| formula | symmetry | theory | remark | formation energy referenced to the P-3m1 phases of CaMg2As2 and LaMg2As2 [meV/atom] |
|---|---|---|---|---|
| Mg4LaCaAs4 | C2/m, #12 | LAK | doubtful: it includes the strain energy of another functional's geometry | 21.26 |